Simulation summary

When hexagonal Mg3 Pd2 Ru1 Si3 in P-62m, No. 189 is calculated with PET-OMAD-S (machine-learned potential), the bulk modulus is 128 GPa.
When hexagonal Al2 Hf1 Ni4 Sc1 in P-6m2, No. 187 is calculated with DFT (PBEsol), the bulk modulus is 148 GPa.
We ran HISS on gillespite-type SrCrSi4O10 and found that its bulk modulus is 99 GPa.
When monoclinic Ca1 Mg2 S3 in C2/m, No. 12 is calculated with HSE12, the bulk modulus is 73 GPa.
When tetragonal ordered Mo3Sn0.5Si0.5 in P4/mmm, No. 123 is calculated with PET-MAD-S 1.6 (machine-learned potential), the bulk modulus is 207 GPa.
When monoclinic C1 Cl2 O1 S1 in P21/c, No. 14 is calculated with SevenNet-l3i5+D3(BJ) (machine-learned potential) (remark: doubtful: it relaxed to a cell whose proportions differ from the given one's by over 8%), the bulk modulus is 6 GPa.
We ran DFT (PBEsol) on tetragonal Ga1 Hf1 Mn1 in I4mm, No. 107 and found that its bulk modulus is 161 GPa.
When orthorhombic Au3 Mn2 Pd1 in Cmmm, No. 65 is calculated with PET-OMat-S (machine-learned potential) (remark: doubtful: it relaxed to a cell whose proportions differ from the given one's by over 8%), the bulk modulus is 126 GPa.
We ran DFT (r2SCAN) on NbTaInC in P-3m1 (on the lattice of NbVInC) and found that its bulk modulus is 245 GPa.
When tetragonal Au1 Hf1 Pd1 in I4mm, No. 107 (on the lattice of HfPdCu) is calculated with DFT (PBEsol), the bulk modulus is 284 GPa.
When zincblende BeSe is calculated with DFT (r2SCAN), the bulk modulus is 80 GPa. In the lab, BeSe (F-43m) shows a bulk modulus of 92.2 GPa.
We ran DFT (PBEsol) on Li3NbO4 in I-42m and found that its bulk modulus is 63 GPa.